At the r2SCAN+rVV10 level, AlGa3Mg2O8 (R3m) shows a hole mass (harmonic mean over directions) of 1.470 m_e.
At the r²SCAN level, BiGaO3 (Cm) shows a hole mass (harmonic mean over directions) of 0.962 m_e.
At the r2SCAN+D3(BJ)-ATM level, Cu2InAlSe2S2 (P1) shows a hole mass (harmonic mean over directions) of 0.504 m_e and an energy of mixing from Cu2InAlS4 and Cu2InAlSe4 in the I-4 structure of 3.051 meV/atom.
According to r²SCAN, Ba3S2Te (P-3m1) has a hole mass (harmonic mean over directions) of 0.684 m_e.
At the GGA-PBEsol level, Cd2SSe3Zn2 (Amm2) shows a hole mass (harmonic mean over directions) of 0.198 m_e, a shear modulus (Hill average) of 21.48 GPa, a Young's modulus (Hill average) of 57.62 GPa, a Poisson's ratio (Hill average) of 0.341 and a longitudinal speed of sound in a polycrystal of 4.080 km/s.
At the r²SCAN level, Au3Br6CsLi2 (C2/m) (remark: doubtful) shows a hole mass (harmonic mean over directions) of 2.007 m_e.
According to AK13, F4HgSr (P4/mmm) (remark: doubtful) has a hole mass (harmonic mean over directions) of 2.586 m_e.
At the GGA-PBEsol level, AtCd2P (I-42d) shows a hole mass (harmonic mean over directions) of 0.154 m_e, a shear modulus (Hill average) of 11.05 GPa, a Young's modulus (Hill average) of 30.15 GPa, an elastic constant C11 of 44.67 GPa and an elastic constant C12 of 31.17 GPa.